DFT results

When Ga₄AlPAs₄ (Cm, No. 8) ((001)-plane biaxial strain: +2.25%) is calculated with GFN1-xTB (tight binding), the energy relative to the unstrained cell is 7.082 meV/atom and the mean in-plane stress, positive in tension is 2.140 GPa.
We ran PBE+D3(BJ) on W2S3Se (P3m1) (+1% biaxial strain in the (0001) plane, other dimensions held) and found that its energy relative to the unstrained cell is 3.167 meV/atom and its mean in-plane stress, positive in tension is 2.763 GPa.
We ran PET-MAD-S 1.6 (machine-learned potential) on a sheet of BiSbSeTe2 (+4% biaxial strain in its plane) and found that its energy relative to the unstrained cell is 19.86 meV/atom and its mean in-plane stress, positive in tension is 2.329 N/m.
We ran SevenNet-l3i5+D3(BJ) (machine-learned potential) on 3R-MoSSe (R3m, No. 160) (ε_[112̄0] = +3%, uniaxial) and found that its energy relative to the unstrained cell is 6.206 meV/atom and its uniaxial stress, positive in tension is 3.562 GPa.
We ran PET-OMat-S+D3(BJ) (machine-learned potential) on a sheet of HfSnSe₂S₂ (-0.8% in-plane uniaxial strain perpendicular to the shortest lattice vector) and found that its energy relative to the unstrained cell is 0.440 meV/atom and its uniaxial stress, positive in tension is -0.444 N/m.
We ran rigid-ion Morse (force field) on ordered Mg₀.₄Zn₀.₆O (R3m, No. 160) (ε_[0001] = -1%, uniaxial) and found that its energy relative to the unstrained cell is 0.607 meV/atom and its uniaxial stress, positive in tension is -1.605 GPa.
We ran PBEsol on ordered Sn₀.₅Ge₀.₅Se (R3̄m, No. 166) ((0001)-plane biaxial strain: +0.5%) and found that its energy relative to the unstrained cell is 0.275 meV/atom and its mean in-plane stress, positive in tension is 0.450 GPa.
We ran MACE-MPA-0 (machine-learned potential) on AgCrSeTe (R3m, No. 160) ((0001)-plane biaxial strain: +1.5%) and found that its energy relative to the unstrained cell is 2.538 meV/atom and its mean in-plane stress, positive in tension is 0.963 GPa.
When hexagonal boron nitride (under uniaxial strain of +3% in the [0001] direction, other dimensions fixed) is calculated with rev-vdW-DF2, the energy relative to the unstrained cell is 0.557 meV/atom and the uniaxial stress, positive in tension is 0.900 GPa.
We ran PBEsol on cubic perovskite barium titanate (ε_biax = +1.5% in the (001) plane, all other strains zero) and found that its energy relative to the unstrained cell is 6.670 meV/atom and its mean in-plane stress, positive in tension is 5.876 GPa.
When rocksalt barium telluride (Fm3̄m, No. 225) (ε_[111] = -1.5%, uniaxial) is calculated with PET-OMat-S (machine-learned potential), the energy relative to the unstrained cell is 0.934 meV/atom and the uniaxial stress, positive in tension is -0.429 GPa.
When alpha-titanium (ε_[112̄0] = +4.5%, uniaxial) is calculated with PET-OMat-S (machine-learned potential), the energy relative to the unstrained cell is 13.29 meV/atom and the uniaxial stress, positive in tension is 3.971 GPa.
When Ruddlesden-Popper Ba₂ZrO₄ (ε_[110] = -3%, uniaxial) is calculated with RPBE (remark: doubtful: it includes the strain energy of another functional's geometry), the energy relative to the unstrained cell is 11.31 meV/atom.
When Ti4CN3 (Cmmm) (+3.6% uniaxial strain along [001], other dimensions held) is calculated with MACE-MPA-0 (machine-learned potential), the energy relative to the unstrained cell is 19.14 meV/atom and the uniaxial stress, positive in tension is 16.93 GPa.
We ran MACE-MPA-0+D3(BJ) (machine-learned potential) on BaCuF₄ (Cmc2₁, No. 36) ((001)-plane biaxial strain: +1.5%) and found that its energy relative to the unstrained cell is 1.320 meV/atom and its mean in-plane stress, positive in tension is 0.922 GPa.
We ran MACE-MPA-0 (machine-learned potential) on SnGeSi₄ (P3m1, No. 156) (under uniaxial strain of +1.5% in the [11̄00] direction, other dimensions fixed) and found that its energy relative to the unstrained cell is 1.971 meV/atom and its uniaxial stress, positive in tension is 1.795 GPa.
We ran PBEsol on silica (SiO₂) (I4̄m2, No. 119) ((100)-plane biaxial strain: +0.75%) and found that its energy relative to the unstrained cell is 0.707 meV/atom and its mean in-plane stress, positive in tension is 0.881 GPa.
When AlSi2O6 (C222) (-2% biaxial strain in the (001) plane) is calculated with MACE-MPA-0 (machine-learned potential), the energy relative to the unstrained cell is 2.453 meV/atom and the mean in-plane stress, positive in tension is -1.239 GPa.
We ran WC on zincblende aluminum arsenide (F4̄3m, No. 216) (ε_biax = +2% in the (111) plane, all other strains zero) and found that its energy relative to the unstrained cell is 9.847 meV/atom and its mean in-plane stress, positive in tension is 3.244 GPa.
When ZrPtS4 (P2/m) (-4.5% uniaxial strain along [010], other dimensions held) is calculated with PET-OMat-S+D3(BJ) (machine-learned potential), the energy relative to the unstrained cell is 20.86 meV/atom and the uniaxial stress, positive in tension is -7.715 GPa.
When SnSi₃CGe₃ (Cm, No. 8) (ε_biax = +3% in the (001) plane, all other strains zero) is calculated with PBE, the energy relative to the unstrained cell is 20.38 meV/atom and the mean in-plane stress, positive in tension is 4.984 GPa.
When WMoS₃Te (P3m1, No. 156) ((0001)-plane biaxial strain: -1.5%) is calculated with PET-OMat-S+D3(BJ) (machine-learned potential), the energy relative to the unstrained cell is 6.251 meV/atom and the mean in-plane stress, positive in tension is -3.550 GPa.
When BAl₅N₅P (P3m1, No. 156) (ε_[0001] = +0.8%, uniaxial) is calculated with PET-OMat-S (machine-learned potential), the energy relative to the unstrained cell is 0.767 meV/atom and the uniaxial stress, positive in tension is 2.728 GPa.
When TiRuO₄ (Cmmm, No. 65) (ε_biax = +3% in the (100) plane, all other strains zero) is calculated with PBE (remark: doubtful), the energy relative to the unstrained cell is 32.46 meV/atom.